Computed values

monoclinic Cr2Ti2Li2NaKSe8 (C2/m, no. 12) by WC (remark: doubtful: it includes the strain energy of another functional's geometry) -> ΔE_mix vs. P2/m NaLiTiCrSe4 and P2/m KLiTiCrSe4 4.386 meV/atom